compound & space group & functional & result \\
\hline
cubic LiPdGa2 & Fm-3m & r²SCAN & NN Li–Ga separation 2.64 Å; NN Pd–Ga separation 2.64 Å \\
trigonal PdPtAl3 & P3m1 & r²SCAN & NN Pd–Al separation 2.51 Å; NN Pt–Al separation 2.51 Å \\
orthorhombic Cs3Ca2Br3Cl4 & Immm & r²SCAN+rVV10 & NN Ca–Cl separation 2.67 Å; NN Ca–Br separation 2.82 Å; NN Cs–Cl separation 3.39 Å; NN Cs–Br separation 3.68 Å \\
Sc2RuGa3 & R-3m & r²SCAN & NN Ru–Ga separation 2.60 Å; NN Sc–Ga separation 3.01 Å \\